Calculated properties

| compound | space group | case | theory | density of states within about 0.2 eV of the Fermi level [states/eV per atom] |
|---|---|---|---|---|
| In₂GaAs₂Sb | P3m1 | on the lattice of In2GaP2Sb | WC | 0.071 |
| cubic perovskite CaNbO₃ | - | - | DFT (r2SCAN) | 0.232 |
| lutetium scandium silicide Lu₂Sc₂Si₃ | P6̄m2 | at 6 GPa | DFT (PBE) | 0.648 |
| NbWSSe₃ | P3m1 | - | r2SCAN+rVV10 | 0.472 |